At the rev-vdW-DF2 level, CH3C(O)CHCHCHCHCH adsorbed on the Mo(110) surface shows a shortest bond from adsorbate C to surface Mo of 2.17 Å, a shortest bond from adsorbate H to surface Mo of 2.02 Å, a shortest bond from adsorbate O to surface Mo of 2.13 Å, a longest C-C bond length within the adsorbate of 1.50 Å, a longest C-H bond length within the adsorbate of 1.16 Å and a C-O bond length within the adsorbate of 1.38 Å.